[r2SCAN] V5PtZn2 (P-4m2): mass per unit volume = 8.99 g/cm³, decomposition energy (negative if stable) = 110 meV/atom, E_coh per atom = 4.20 eV atom⁻¹, density of states at the Fermi level = 0.75 per eV per atom